| Crystal | Symmetry | System | Functional | Remark | Result |
|---|---|---|---|---|---|
| RuFe | P4/mmm | under uniaxial strain of +0.5% in the [100] direction | PW91+SOC | doubtful | density of states within about 0.2 eV of the Fermi energy 1.337 states/eV per atom; average Fermi velocity 4.437 10⁵ m/s |
| Ir3Fe | Pm-3m | - | revPBE | not the ground state | elastic stiffness c44 192.2 GPa; largest single-site spin moment (m_max) 2.908 Bohr magnetons; ν (Hill average) 0.261; polycrystalline longitudinal sound velocity 5.097 km s⁻¹; transverse wave speed cT in a polycrystalline solid 2.900 km s⁻¹; Debye characteristic temperature from elastic data 396.7 K |
| Sn2CuIn3 | Immm | fixed Ag3CuSn2 cell | PBE | - | density of states within about 0.2 eV of the Fermi energy 0.409 states/eV per atom |
| Sb4Ga3P5As2 | R3m | - | PBEsol | - | ΔEf 0.1 eV/atom |
| PtIn2 | Fm-3m | on the lattice of PtSn2 | PBE | - | mean nearest-neighbour (NN) spacing 2.833 angstrom; average distance from the In site to its 4 nearest neighbors 2.833 angstrom |
| PtZrS4 | P2/m | - | PBE+D3(BJ) | - | ΔEf -1.0 eV/atom |
| BeZrSi | P63/mmc | -1% (11-20) biaxial strain | PET-MAD-S 1.6 (machine-learned potential) | without LO-TO splitting | highest phonon wavenumber at q = 0 (without LO–TO splitting) 707 cm^-1 |
| Tl3SbTe3 | R3m | strained +2.25% in shear between [0001] and [11-20] | PBEsol | - | mean nearest-neighbour (NN) spacing 3.012 angstrom |
| VAlO4 | P-421m | under 16 GPa pressure | PBE0 | - | calculated E_gap 2.8 eV |
| AlYO3 | Imma | +1.5% [001] uniaxial strain, lateral dimensions fixed | HSE06@PBE | - | calculated E_gap 6.2 eV |
| Zn3Cd2MgO6 | Cm | +2.4% (100) biaxial strain | HSE06@PBE | - | calculated minimum vertical band gap 2.090 eV |
| Fe2KRbF8 | Pmmn | - | PBE+U | - | largest single-site spin moment (m_max) 4.400 Bohr magnetons |